First-principles data

Crystal & Symmetry & Case & Method & Remark & Result \\
\hline
TaPt₂ & Immm, No. 71 & applied [100]–[010] shear of +1.2% & PET-MAD-S 1.6 (machine-learned potential) & - & elastic strain energy 0.971 meV atom⁻¹; shear stress τ 1.604 GPa \\
MoW3 & Immm & +2% biaxial strain in the (010) plane & EAM (force field) & - & elastic strain energy 19.66 meV atom⁻¹; average in-plane normal stress (+ tensile, − compressive) 9.518 GPa \\
SiGe5O12 & P1 & - & r²SCAN+D3(BJ)-ATM & doubtful: it includes the strain energy of another functional's geometry & energy of mixing ΔE_mix (reference states: SiO₂ and GeO₂, both in space group C2/c) 5.337 meV atom⁻¹ \\
LiTlC & F-43m, No. 216 & - & PET-OMat-S (machine-learned potential) & without LO-TO splitting & highest phonon wavenumber at q = 0 (without LO–TO splitting) 317 cm⁻¹ \\
Ba₃B₂Sn₃O₁₂ & P-62m, No. 189 & lattice fixed to that of Ba₃B₂Ti₃O₁₂ & r²SCAN & without LO-TO splitting & highest phonon wavenumber at q = 0 (without LO–TO splitting) 1403 cm⁻¹ \\
Zn₈Sn₃GeO₁₆ & Cm, No. 8 & - & r²SCAN & - & computed band gap 0.8 eV \\
Cs2SnCl5I & I4mm & - & PET-MAD-S 1.6+D3(BJ) (machine-learned potential) & - & volume per atom 33 Å³/atom \\
Sr₃PCl₃ & Pm-3m, No. 221 & - & LDA & without LO-TO splitting & highest phonon wavenumber at q = 0 (without LO–TO splitting) 237 cm⁻¹ \\
AgHfNbO₅ & C2/c, No. 15 & - & r²SCAN & - & maximum zone-centre vibrational frequency of the computational cell 912.3 cm⁻¹ \\
GaBi₃SeTe₅ & Pm, No. 6 & - & r²SCAN+rVV10 & doubtful: the gap is so narrow that the bands may be inverted & hole eff. mass (directional harmonic avg.) 0.364 m_e \\
Bi₄O₇ & P-1, No. 2 & -1% isotropic strain within the (001) plane & PBEsol & - & lowest optical-branch frequency at the BZ center (negative for an imaginary mode) 46.98 cm⁻¹ \\
H₂As₂ZrO₆ & P-3, No. 147 & - & r²SCAN & - & hole eff. mass (directional harmonic avg.) 1.177 m_e \\